Calculations on CuSe2Br (P21/c) with r2SCAN+rVV10 yield a D_calc of 5.00 g/cm3, an energy above the convex hull of competing phases of -23 meV per atom and a cohesive energy (E_coh) of 2.99 eV per atom.

With HSE, we obtain for trigonal lithium barium orthophosphate (No. 159) a calculated min. direct gap of 6.37 eV.

Calculations on half-Heusler HfIrSb (temperature: 300, carriers: electrons, doping: 19) with r2SCAN's bands with HSE06's correction to the gap (with spin-orbit coupling) yield a calculated energy gap including spin-orbit interaction of 1.52 eV.

Calculations on cubic RhHg2 (No. 225) with linear response in PBEsol yield a λ of 0.23.